Calculated properties

Task: estimate the HSE06 hybrid DFT result for the O2 interstitial in amorphous In-Zn oxide with a cation ratio of In:Zn = 1:3 (void-adjacent site where it sits as triplet O2 in charge state 0, one O not bonded to any metal, the other bonded to Zn at 2.27 Å) (remark: a learned potential made the glass; not checked against measurements, and a related check on crystals missed; one site in one model).
Answer: transition level below conduction band (0/-1) 0.95 eV

Q: What does RPBE//r2SCAN+rVV10 give for the reaction GeH4(g) → GeH3* + H* (dissociative adsorption) at two bonded surface atoms (bare Ge and bare Ge) on H-covered Si(110) surface, apart from the reacting sites (1.25 nm² slab cell) (remark: r2SCAN+rVV10 missed its lab check on barriers)?
A: The activation barrier (from the adsorbed state) is 0.80 eV, the transition-state energy (relative to the separated reactants) is 0.98 eV, the reverse barrier is 2.03 eV and the overall barrier (largest rise from any state to a later one) is 0.98 eV.

Task: estimate the transition-state theory on r2SCAN+rVV10 result for the reaction N-H* + HfI4 → N-HfI3* + HI on amorphous Si3N4 with 4.3 NH2 and 4.3 NH per nm² (1.16 nm² cell, gas at 10 Pa) (remark: this method missed its lab check on sticking probabilities; its edge-sharing tetrahedra may be unusually reactive; one patch of a glass that a learned potential made; other bonds change too; the adsorbed by-product has given its proton to another atom; the slab has a lower form).
Answer: log10 of the reverse rate constant in s⁻¹ (250 °C) 5.3

Q: What does r2SCAN+rVV10 give for O-covered Ru(10-10) at a coverage of 13.1 O atoms/nm², starting from the clean surface (lateral cell area of 0.92 nm²) (remark: r2SCAN+rVV10's magnetism here may be an artefact)?
A: The mean Bader charge before the modification (surface Ru bonded to 2 O of the added atoms) is -0.04 e, the mean Bader charge after the modification (surface Ru bonded to 2 O of the added atoms) is 0.60 e, the mean length of the intact back bonds to Ru before the modification (surface Ru bonded to 2 O of the added atoms) is 2.635 Å and the mean length of the intact back bonds to Ru after the modification (surface Ru bonded to 2 O of the added atoms) is 2.713 Å.

Q: What does RPBE give for a single Cu adatom on the W_0.75Ni_0.25 top layer of W(110) (remark: not checked against measurements; the added element's arrangement is assumed)?
A: The hopping diffusion barrier in the easiest direction is 0.378 eV.

Task: estimate the r2SCAN+rVV10 result for cleavage on the (0001) plane of BN (space group P63/mmc) (hexagonal layer structure, separated at a 3.26 Å interplanar gap, each half ending in B and N atoms) (remark: on a k-mesh that may miss the band edges).
Answer: computed band gap (at a rigid opening of 1.05 Å) 4.88 eV, computed band gap (at a rigid opening of 1.4 Å) 4.88 eV, computed band gap (at a rigid opening of 1.9 Å) 4.81 eV, computed band gap (at a rigid opening of 2.6 Å) 4.78 eV and computed band gap (at a rigid opening of 3.6 Å) 4.87 eV

Q: What does r2SCAN+rVV10 with HSE06 band edges give for Na replacing Ga (NaGa) in zinc blende GaSb (remark: a further charge may be stable)?
A: The highest stable charge is 0.00 e and the lowest stable charge is -2 e.

Task: estimate the HSE06 on r2SCAN+rVV10 geometries result for the 180° domain wall on the (10-10) plane in wurtzite LiI (zigzag-type domain wall, IDB* configuration, strained biaxially by +3% transverse to the polar axis) (remark: not checked against measurements).
Answer: wall energy 15 mJ/m² and barrier for the whole wall to move one step 38.6 mJ/m²

Task: estimate the r2SCAN meta-GGA result for GaN (hexagonal, P63mc) with 2.78% Mg occupancy on the Ga site (1.2×10²¹ cm⁻³) (periodically repeated neutral dopants, lattice constants fixed at the undoped r2SCAN values, no SOC) (remark: the same calculation in HSE06 missed its lab check).
Answer: optical effective mass along c (undoped host with as many holes in rigid bands) 1.46 m_e and optical effective mass perpendicular to c (undoped host with as many holes in rigid bands) 1.44 m_e

Q: What does RPBE//rev-vdW-DF2 give for MeC(NMe)2 adsorbed on the Al/Sc-terminated Al3Sc(111) surface (2.03 nm² cell, Me-amd: N,N'-dimethylacetamidinate) (remark: not checked against measurements)?
A: The mean formation energy per adsorbate (0.5 per nm², against CH4(g), NH3(g) and H2(g)) is 5.04 eV, the mean formation energy per adsorbate (1.0 per nm², against CH4(g), NH3(g) and H2(g)) is 5.05 eV, the mean formation energy per adsorbate (1.5 per nm², against CH4(g), NH3(g) and H2(g)) is 5.04 eV, the mean formation energy per adsorbate (2.0 per nm², against CH4(g), NH3(g) and H2(g)) is 5.02 eV, the mean formation energy per adsorbate (2.5 per nm², against CH4(g), NH3(g) and H2(g)) is 5.12 eV and the mean formation energy per adsorbate (3.0 per nm², against CH4(g), NH3(g) and H2(g)) is 5.24 eV.

Task: estimate the r2SCAN+rVV10 result for wurtzite-type AlN with beryllium substituted on 16.7% and titanium on 16.7% of the cation sites (cell and ions relaxed to zero stress, single Al32Be8Ti8N48 SQS cell).
Answer: mean Bader charge of Al 2.50 e, mean Bader charge of Be 1.73 e, mean Bader charge of Ti 2.04 e and mean Bader charge of N -2.29 e

Task: estimate the HSE06 on r2SCAN geometries result for an O atom (neighbours Ga at 1.81 Å (which has 3 O), Zn at 1.87 Å (4 O), Zn at 1.91 Å (4 O); 2.89 Å from the defect) at an O vacancy (charge +1; the missing O was bonded to 2 Ga and 2 Zn; nearest metals Ga at 1.8 Å, Zn at 2.2 Å, Zn at 2.4 Å, Ga at 3.0 Å and Zn at 3.1 Å) in In-Ga-Zn oxide (amorphous, 1:3:6 metal atomic ratio) (remark: not checked against measurements; a learned potential made the glass; it may ionize in a larger cell; this form is never the stable one in HSE06).
Answer: isotropic ¹⁷O hyperfine coupling -72.6 MHz, principal ¹⁷O hyperfine value (smallest in size) -63.7 MHz, principal ¹⁷O hyperfine value (middle in size) -64.7 MHz and principal ¹⁷O hyperfine value (largest in size) -89.3 MHz

Q: What does r2SCAN meta-GGA give for Al on Ga's site with added F near the interface of amorphous Al2O3 on amorphous InGaZnO4 (6.3 Å into the amorphous InGaZnO4 from interface 1) (remark: one site in one model; not checked against measurements)?
A: The binding energy (positive if bound) relative to a free F atom (Fermi level at the VBM of amorphous InGaZnO4) is 1.62 eV, the binding energy (positive if bound) relative to a free F atom (Fermi level at mid-gap of amorphous InGaZnO4) is 2.38 eV and the binding energy (positive if bound) relative to a free F atom (Fermi level at the CBM of amorphous InGaZnO4) is 3.13 eV.

Q: What does LAK on r2SCAN geometries give for an O atom (bonded to 3 In and 1 Ga at 2.14 to 2.28 Å) in amorphous In-Ga-Zn oxide (In:Ga:Zn = 2:1:2) (defect-free, quenched sample 4) (remark: such values missed their lab check; a learned potential made the glass)?
A: The quadrupole coupling C_Q of ¹⁷O is 2.82 MHz.

Q: What does r2SCAN meta-GGA give for a carbon divacancy (VC–VC) in 4H-SiC (on two quasi-cubic C lattice sites, total spin moment 0 μB in the 0 charge state and 1 μB in the -1 charge state) (remark: such barriers missed their lab check, and real ones can be far lower)?
A: The Marcus capture barrier (electron capture at charge 0) is 0.04 eV and the Marcus capture barrier (hole capture at charge -1) is 1.42 eV.

Q: What does PBEsol (partly with r2SCAN force constants) + T-matrix and Boltzmann transport give for Mn replacing Al (MnAl) in wurtzite AlN (space group P63mc) (orientation-averaged, defect charge -1, spin moment 5 μ_B, neglecting scattering by free electrons and holes) (remark: the same calculation in r2SCAN missed its lab check on dopants that give free carriers; the defect's scattering is probably a little low; leaves out scattering by the defect's spin or reorientation)?
A: The lattice thermal conductivity at 300 K (1e17 defects/cm³) is 312 W/(m K), the lattice thermal conductivity at 300 K (1e18 defects/cm³) is 306 W/(m K), the lattice thermal conductivity at 300 K (1e19 defects/cm³) is 265 W/(m K), the lattice thermal conductivity at 300 K (1e20 defects/cm³) is 155 W/(m K) and the lattice thermal conductivity at 300 K (1e21 defects/cm³) is 59.7 W/(m K).

Task: estimate the r2SCAN meta-GGA result for a nitrogen–gallium divacancy (VN–VGa) in wurtzite GaN (energetically preferred configuration in each charge state) (remark: not checked against measurements).
Answer: lowest principal value of the elastic dipole (positive if it expands the crystal) (charge 0) 6.9 eV, middle principal value of the elastic dipole (positive if it expands the crystal) (charge 0) 10.1 eV and highest principal value of the elastic dipole (positive if it expands the crystal) (charge 0) 10.8 eV

Task: estimate the GGA-PBEsol result for polar orthorhombic (Pca21) HfO2 ((001) film, biaxial strain ε = +1%, uniform switching, oxygen passing through the cation planes via the Pbcm structure) (remark: the same calculation in r2SCAN+rVV10 missed its lab check; real films switch at far lower fields).
Answer: intrinsic coercive field from the path's steepest slope (forward) 17.6 MV/cm and intrinsic coercive field from the path's steepest slope (backward) 17.6 MV/cm

Task: estimate the HSE06 on r2SCAN+rVV10 geometries result for CaTiO3 (perovskite, 8 f.u. cell, 5 Zr in place of Ti) (quasi-random site occupation (one cell), zero-stress geometry) (remark: not checked against measurements).
Answer: energy relative to 0.375 perovskite CaTiO3 + 0.625 perovskite CaZrO3 68.2 meV per formula unit

Q: What does r2SCAN meta-GGA give for the complex formed by substitutional Si and substitutional B (SiC–BC) in C (space group Fd-3m) (energetically preferred configuration in each charge state) (remark: the pair may not be bound)?
A: The lowest principal value of the elastic dipole (positive if it expands the crystal) (charge -1, Fermi level at the valence band top) is 30.3 eV, the middle principal value of the elastic dipole (positive if it expands the crystal) (charge -1, Fermi level at the valence band top) is 30.3 eV and the highest principal value of the elastic dipole (positive if it expands the crystal) (charge -1, Fermi level at the valence band top) is 30.9 eV.

Task: estimate the PBEsol ΔSCF on HSE06 geometries result for an O atom (bonded to 2 Si at 1.62 to 1.63 Å with an angle of 145°; 2.6 Å from the defect's centre; 1.5 Å into the amorphous SiO2 from the interface) at an O vacancy with added F (charge +1; 1.8 Å into the amorphous SiO2 from the interface) in a stack of SiO2 on strained Si0.75Ge0.25(001) lattice-matched in plane to Si (remark: atoms' shifts narrowly missed their lab check; one small model of the interface; the alloy is an ordered stand-in).
Answer: core-level O 1s binding-energy shift (relative to the mean line inside the amorphous SiO2 without the defect) -0.01 eV, initial-state part of the O 1s shift (relative to the mean line inside the amorphous SiO2 without the defect) 0.97 eV and final-state (screening) part of the O 1s shift (relative to the mean line inside the amorphous SiO2 without the defect) -0.98 eV

Task: estimate the r2SCAN+rVV10 result for WOF4 adsorbed on hydroxylated α-Al2O3(0001) with 15.3 × 10¹⁴ bridging OH per cm² (non-dissociative adsorption, θ = 0.73 nm⁻²).
Answer: shortest bond from adsorbate W to surface O 2.29 Å, shortest hydrogen bond (O-H···F, from the surface's H to the acceptor) 1.88 Å, largest change in W-F bond length on adsorption 0.041 Å and largest change in W-O bond length on adsorption 0.010 Å

Q: What does PW6B95-D3(BJ)//ωB97X-D3(BJ) give for the gas-phase reaction HfCp2Cl2 + SiH(NH2)3 → HfHCpCl2 + Si(NH2)3(cyclo[CHCHCHCHCH]) (second reactant: a molecular model of a hydride on nitride; surface modeled: silicon nitride) (remark: not checked against measurements)?
A: The reaction enthalpy at 298 K is 163.1 kJ/mol.

Task: estimate the optB88-vdW//r2SCAN+rVV10 result for the reaction Ru(EtCp)* + H2 → RuH(EtCp)* + H* (with that H on an atom that held the fragment) on methylated amorphous SiO2 (a model of SiOCH), with 2.8 Si-CH3 and 1.4 OH per nm², carrying the product of O-H* + Ru(EtCp)(dmpd) → O-Ru(EtCp)* + Hdmpd (lateral cell area: 1.45 nm²) (remark: not checked against measurements; one patch of a glass that a learned potential made; the precursor's own reaction is doubtful; the slab may have a lower form).
Answer: activation barrier (from the adsorbed state) 0.99 eV, transition-state energy (relative to the separated reactants) 0.61 eV and reaction energy (from the separated reactants to the adsorbed products) 0.54 eV